DFT results

* TiNi2Si6 (#164): LDA (remark: doubtful: it includes the strain energy of another functional's geometry) formation energy -0.42 eV per atom
* CdHg2S2Se (Cmc21): GGA-PBEsol formation energy -0.33 eV per atom
* chalcopyrite GaAlAs2: WC (remark: doubtful: it includes the strain energy of another functional's geometry) formation energy -0.38 eV per atom
* Bi2Ge3O9 (#176): LDA (remark: doubtful: it includes the strain energy of another functional's geometry) formation energy -1.79 eV per atom